{"formula": "(001) face of fluorinated anatase TiO2 with a terminal F coverage of 4.7 per nm²", "case": "etch step HCl(g) → Cl (on 1 Ti) + H (on 1 O), with the surface's Ti-F formed (HCl splitting its H-Cl bond, starting over Ti and O), surface area of 1.28 nm² per cell", "xc": "RPBE//r2SCAN+rVV10", "remark": "not checked against measurements; other bonds change too", "ΔE of the same dissociation (separated reactants → most stable product found, not necessarily bonded as written) [eV]": 0.08}
{"formula": "Si", "case": "nearest-neighbor Bi_Si–C_Si pair, N↑ − N↓ equivalent to 0 μB at q = +1 and 1 μB at q = 0", "xc": "DFT-HSE06", "remark": "such barriers missed their lab check, and real ones can be far lower", "ΔEb for e⁻ capture (Marcus), initial charge state +1 [eV]": 0.01, "classical thermal barrier for hole capture from the 1D configuration-coordinate model, starting charge state 0 [eV]": 0.12, "nonradiative hole capture barrier in the Marcus approximation, charge state 0 before capture [eV]": 0.27}
{"formula": "monoclinic Ga2O3", "case": "nearest-neighbor Be_Ga–Cl_O pair, +1 charge state, total spin 1/2, 4-coordinate Ga site (average Ga–O distance 1.84 Å) and 3-coordinate O site (average O–Ga distance 1.91 Å), approximate point group C1", "xc": "DFT-HSE06", "total net spin on beryllium atoms [electrons]": -0.01, "total net spin on chlorine atoms [electrons]": 0.02, "total net spin on gallium atoms [electrons]": -0.02, "total net spin on oxygen atoms [electrons]": 1.01}
{"formula": "Ni(CH2CHCH2)Cp adsorbed on Si-terminated NiSi2(111) precovered with 2.6 N(CH3)2 per nm²", "case": "in-plane cell area 1.15 nm²", "xc": "optB88-vdW//rev-vdW-DF2", "remark": "the same calculation in rev-vdW-DF2 missed its lab check on clean surfaces", "ΔEf (ref. gaseous Ni(C3H5)(C5H5)) [eV]": -1.48, "adsorption energy relative to that on the clean surface (positive = destabilized) [eV]": 0.35}